First-principles data

Calculations on CuMnInTe3 (Cm) with r2SCAN+rVV10 yield a Pugh ratio (K/G) of 2.77, a longitudinal wave velocity of 3.54 km/s, a shear wave velocity of 1.75 km/s, an average elastic wave velocity vm of 1.96 km/s, a characteristic Debye temperature Θ of 188 K and a κph,min of 0.40 W/mK.
Calculations on Th3P4-type Th3As4 with r2SCAN+rVV10 shifted to the HSE06 gap yield a direct optical absorption coefficient α at λ = 589 nm of 34 per μm and a theoretical maximum power conversion efficiency of a 0.5 μm thick solar cell from direct absorption of 15.9 %.
Calculations on Zr3CBiN (P-3m1) with r2SCAN yield a principal component of the electric field gradient at the carbon site of 0.49 ×10²¹ V/m², an EFG asymmetry parameter η at the C site of 0.00, a principal component of the electric field gradient at the bismuth site of -51.4 ×10²¹ V/m², an EFG asymmetry parameter η at the Bi site of 0.00, a Bi quadrupolar coupling constant CQ (absolute value) of 525 MHz and a highest zero-field quadrupole resonance frequency of the Bi nuclei of 87.5 MHz.
Calculations on Mn3Sn(PO4)6 (P1) with r2SCAN+U yield an elastic stiffness constant C44 of 67.5 GPa, an elastic stiffness constant C55 of 68.5 GPa, an elastic stiffness constant C66 of 56.0 GPa, an elastic stiffness constant C14 of 6.5 GPa, an elastic stiffness constant C15 of -0.7 GPa and an elastic stiffness constant C16 of 2.4 GPa.